Q: What does CCSD(T)//ωB97X-D3(BJ) give for the formation of the AlF2⁺/I⁻ ion pair in electron collisions with free AlF2I molecules (remark: not checked against measurements)?
A: The thermochemical threshold E_th(0 K) is 9.14 eV.

Task: estimate the ωB97M-V//ωB97X-D3(BJ) result for the gas-phase dissociation Co(C2Me2)(CO)(NO)⁺ → Co(CO)(NO) + MeC≡CMe⁺ (C2Me2: 2-butyne) (remark: not checked against measurements; spin-contaminated).
Answer: 0 K dissociation energy 3.86 eV

Q: What does LAK give for B2NiTa (Pnma) (relaxed using the r2SCAN functional, b the shortest axis and c the longest)?
A: The ballistic conductance per unit area across the (001) plane is 0.193 ×10¹⁵ S/m², the ballistic conductance per unit area across the (100) plane is 0.449 ×10¹⁵ S/m², the ballistic conductance per unit area across the (010) plane is 0.368 ×10¹⁵ S/m², the ballistic conductance per unit area across the (110) plane is 0.360 ×10¹⁵ S/m², the ballistic conductance per unit area across the (101) plane is 0.384 ×10¹⁵ S/m² and the ballistic conductance per unit area across the (011) plane is 0.351 ×10¹⁵ S/m².

Task: estimate the scalar-relativistic LDA result for an isolated neutral Tc–Sb atom pair (lowest-energy electronic solution found, head-on encounter, energy as E_CM) (remark: not checked against measurements).
Answer: classical turning point at 1 eV 1.880 Å, classical turning point at 3 eV 1.821 Å, classical turning point at 10 eV 1.683 Å, classical turning point at 30 eV 1.484 Å, classical turning point at 100 eV 1.210 Å and classical turning point at 300 eV 0.953 Å

Task: estimate the HSE result for C(i) in zinc blende GeSi (F-43m) (an ordered alloy, charge -1, spin 1/2, about Cs symmetry, nucleus: Ge with 4 Si at 2.42 to 2.51 Å, 3.45 Å from the atom with the most spin).
Answer: Voronoi spin population of the atom 0.033 electrons, local s-channel spin population (PAW-sphere projection) 0.009 electrons, atomic p spin population ρ_p (PAW sphere) -0.004 electrons and integrated d spin density inside the atomic PAW sphere 0.005 electrons

Task: estimate the PBEsol on HSE06 geometries result for As(O) in monoclinic HfO2 (P21/c) (charge 0, spin 1/2, on the O site with 3 Hf at a mean 2.08 Å, about C1 symmetry, nucleus: O with 3 Hf at 2.07 to 2.21 Å, 2.59 Å from the atom with the most spin) (remark: this charge is never the stable one).
Answer: isotropic ¹⁷O hyperfine constant A_iso -15.3 MHz, A_dip(¹⁷O) (A∥ = A_iso + 2A_dip) -7.76 MHz and Voronoi spin population of the atom 0.052 electrons

Q: What does optB88-vdW//rev-vdW-DF2 give for the reaction CH2N* → CH2* + N* on Mo(111) (remark: not checked against measurements)?
A: The Δ_rE for separately adsorbed species is -0.48 eV.

Q: What does RPBE ΔSCF on r²SCAN+rVV10 geometries give for a Cl atom (in ClP; bonded to P) of reacted PCl3 (split into ClP (on Ir) and 2 × Cl (on Ir)) on bare (111)-oriented iridium surface (0.98 nm⁻² coverage) (remark: its lab check passed, but had no case like this; other products may be lower)?
A: The E_B(Cl 2p3/2) (E_F = 0, calibrated to one experimental line) is 198.87 eV.